{"formula": "Ag₇MgAu₈F₃₂", "sg": "I422", "xc": "PBE0", "E_form [eV per atom]": -1.27}
{"formula": "Zr2NbC2", "sg": "C2/m", "xc": "r2SCAN", "volumetric mass density [g/cc]": 6.69, "energy relative to competing phases [meV per atom]": 81, "cohesion energy [eV per atom]": 7.35, "density of states at the Fermi level [per eV per atom]": 0.47}
{"formula": "Ti₄GeSi₃", "sg": "P2₁/m", "case": "single palladium impurity atom", "xc": "r2SCAN", "ΔH_sol(Pd on Ge site) [eV]": 0.78, "heat of solution of palladium on the germanium sublattice at the solubility limit [eV]": 1.80, "Pd_Ge defect relaxation volume ΔV_rel [Å^3]": 3.9}
{"formula": "Li₄Cu₃Mn₃Sb₂O₁₆", "sg": "Cm", "case": "V_O×", "xc": "r2SCAN", "net moment change per monovacancy (ΔM_vac) [μB]": 5.98}
{"formula": "PtAg6", "sg": "R-3m", "case": "(0001) surface", "xc": "r2SCAN", "electron work function [eV]": 4.01}
{"formula": "pyrite-type cobalt phosphosulfide", "xc": "r2SCAN+rVV10", "net spin moment [μ_B/atom]": 0.00}
{"formula": "SrCeN₂(101̄4) surface", "sg": "R3̄m", "xc": "r2SCAN+rVV10", "ionisation energy [eV]": 3.13}
{"formula": "KNa₂CrO₄", "sg": "I4̄2m", "xc": "r2SCAN+U", "net spin moment [μ_B/atom]": 0.00}
{"formula": "Mg₄VO₅", "sg": "I4/m", "xc": "r2SCAN+rVV10", "E_form [eV per atom]": -2.86}
{"formula": "Sb2Se2S", "sg": "R-3m", "xc": "r2SCAN+rVV10", "cell volume per atom [Å^3/atom]": 26.2}
{"formula": "Ag2Te2S", "sg": "C2/m", "xc": "r2SCAN+rVV10", "net spin moment [μ_B/atom]": 0.00}
{"formula": "AuIn3O6", "sg": "P-1", "xc": "HSE06", "cell volume per atom [Å^3/atom]": 12.3}
{"formula": "LiMg5Ga3", "sg": "P63/mcm", "xc": "r2SCAN", "elastic shear modulus [GPa]": 17, "Young's modulus of elasticity [GPa]": 46}
{"formula": "MgNiGe", "sg": "Pnma", "xc": "r2SCAN", "K_0 [GPa]": 107}
{"formula": "BaAl₂Se₄", "sg": "Cccm", "xc": "r2SCAN", "volumetric mass density [g/cc]": 4.11, "energy relative to competing phases [meV per atom]": -64, "cohesion energy [eV per atom]": 4.29, "experiment": "BaAl2Se4 (P4/nnc): density 4.18 g/cm³ (directly measured density)"}
{"formula": "Ca₂Cu₁₇(101̄1) surface", "sg": "R3̄m", "xc": "the study of adsorption in HSE06 (starting from r2SCAN's structures)", "HSE06 adsorption energy of H [eV]": -0.424}
{"formula": "Na₃VSe₄", "sg": "I4̄3m", "xc": "r2SCAN", "K_0 [GPa]": 24}
{"formula": "La₃YO₆", "sg": "R3̄", "xc": "DD-r2SCANH with spin-orbit coupling", "calculated bandgap [eV]": 6.36}
{"formula": "A15 Nb₃Pb", "xc": "r2SCAN", "net spin moment [μ_B/atom]": 0.08}
{"formula": "LaNiAs2", "sg": "I-4m2", "xc": "r2SCAN", "E_form [eV per atom]": -1.03}
{"formula": "Lu₄Pb₂C", "sg": "I4/mmm", "xc": "r2SCAN", "E_form [eV per atom]": -0.71}
{"formula": "Dy₂Ni₃Si₅(101) surface", "sg": "Ibam", "case": "NSP calculation", "xc": "r2SCAN", "electron work function [eV]": 4.17}
{"formula": "Sr₁₆SnV₇O₃₂", "sg": "C2/m", "xc": "HSEsol", "remark": "the magnetic order is undecided", "net spin moment [μ_B/atom]": 0.02}
{"formula": "L10 NiPt(101) surface", "xc": "r2SCAN", "surface energy [J/m²]": 1.77}